DFT results

## TaTiSr$_{2}$O$_{6}$ in No. 225, Sc dopant on a Sr site ($\mathrm{Sc_{Sr}}$), 1 of 8 replaced
HSE06 results
remark: doubtful: the cell's symmetry or starting geometry may have kept it from a lower structure
electronic density of states near the Fermi level (within about 0.4 eV): 0.295 states/eV per atom

## Ni$_{2}$Pd$_{2}$Co in No. 139
r2SCAN results
electronic density of states near the Fermi level (within about 0.4 eV): 1.007 states/eV per atom
near-E$_{F}$ spin polarization: -70.64 %
maximum local spin moment: 2.164 Bohr magnetons

## TaRu3Co2Al4 in Amm2, neutral Co vacancy (next to 8 Al, 4 Co and 2 Ru), 40-atom cell
PBEsol results
electronic density of states near the Fermi level (within about 0.4 eV): 0.425 states/eV per atom
cell spin magnetic moment: 0.000 Bohr magnetons
maximum local spin moment: 0.000 Bohr magnetons

## PbGeSi$_{2}$C$_{2}$Sn$_{2}$ in No. 5
PBEsol results
remark: doubtful: it relaxed to a cell whose proportions differ from the given one's by over 8%
electronic density of states near the Fermi level (within about 0.4 eV): 0.170 states/eV per atom
alloy formation enthalpy from the I212121 parent compounds GeSiCSn and PbSiCSn: 34.11 meV atom⁻¹